According to r2SCAN, PbCrF4 (C2/m) has a bulk modulus B$_{0}$ of 51 GPa. At the WC level, ordered Ti$_{3}$In$_{0.5}$Ga$_{0.5}$N (P4/mmm) shows a calculated band gap of 0.00 eV. According to LDA, cupric sulfide (C2/m) (remark: doubtful: it relaxed to a cell whose proportions differ from the given one's by over 8%) has a formation energy from the elements of -0.24 eV atom⁻¹. As measured, CuS (hexagonal, P63/mmc) has a formation enthalpy of -53 kJ/mol, or -0.275 eV/atom. At the LDA+U+SOC level, LaYNi$_{4}$Ga$_{2}$ (P-6m2) shows a calculated band gap of 0.00 eV. At the MACE-MPA-0 (machine-learned potential) level, Ag$_{4}$CuCl$_{5}$ (R3m) shows a lowest optical phonon frequency at Γ (imaginary shown as negative) of 11.59 1/cm. At the HSE06+D3(BJ) level, C$_{6}$H$_{9}$TlF$_{3}$NO (P2$_{1}$/c) shows a volume of 10.1 A^3/atom. At the PBEsol level, TaTiNb$_{4}$Ge$_{4}$ (P4/m) (+0.75% equibiaxial strain in (110)) shows a volume of 16.4 A^3/atom. According to r2SCAN, ordered Hg$_{0.25}$Mg$_{0.75}$S (R3m) has a modulus of rigidity (Hill average) of 19.07 GPa, a VRH-averaged elastic modulus E of 51.75 GPa, an elastic constant C$_{11}$ of 91.87 GPa, an elastic constant C$_{12}$ of 47.37 GPa and an elastic constant C$_{13}$ of 40.89 GPa. According to PBEsol, SrZn$_{2}$O$_{3}$ (Immm) has an electron band mass of 0.26 mₑ. According to HSE06, Ga$_{6}$P$_{4}$SbAs (C222) has a volume of 22.1 A^3/atom. According to HSE06, MgHg$_{6}$S$_{7}$ (R3m) has a mass density of 6.739 g/cm³, a mean nearest-neighbor separation of 2.540 Å, an a-axis lattice constant of 4.172 Å, a c of 71.22 Å and an average nearest-neighbor distance at the 4-coordinate Hg site of 2.563 Å. According to HSEsol, Y3TaO7 (Cmcm) has a calculated lowest direct band-gap energy E$_{dir}$ of 5.089 eV.